First-principles data

crystal & case & functional & remark & isotropic ¹⁷O hyperfine constant a$_{iso}$ [MHz] & ¹⁷O hyperfine principal value (smallest in magnitude) [MHz] & principal value of A(¹⁷O) with the second-largest magnitude [MHz] & ¹⁷O hyperfine coupling A$_{zz}$ (largest-magnitude principal value) [MHz] \\
\hline
amorphous InGaZnO4 & O atom (neighbours Ga at 1.88 Å (which has 4 O), Zn at 2.09 Å (5 O), In at 2.21 Å (4 O), In at 2.36 Å (5 O); 3.15 Å from the defect) at an O vacancy (charge +1; the missing O was bonded to 2 In and 1 Zn; nearest metals In at 1.9 Å, In at 1.9 Å, Zn at 2.9 Å, Zn at 3.4 Å and Ga at 3.6 Å) & r²SCAN & not checked against measurements; a learned potential made the glass; this form is never the stable one in HSE06 & -76.0 & -59.0 & -59.0 & -110 \\